Compound & Space group & Functional & Total magnetic moment per atom [μB per atom] \\
\hline
Cr3Si-type Nb3Pt & - & r2SCAN & 0.00 \\
CaMg4Sb2Te2 & R-3m & optB86b-vdW & 0.00 \\
Sn2NBr & C2/c & optB86b-vdW & 0.00 \\
magnesium sulfide & P6_3/mmc & r2SCAN+rVV10 & 0.00 \\
Sc4Ge2C & I4/mmm & r2SCAN & 0.00 \\
Ba6(Te2O6)(TeO3)2Br4 & C2/m & r2SCAN+rVV10 & 0.00 \\
LiMn2P2 & P-4m2 & r2SCAN & 0.00 \\
ilmenite zinc metastannate & - & r2SCAN & 0.00 \\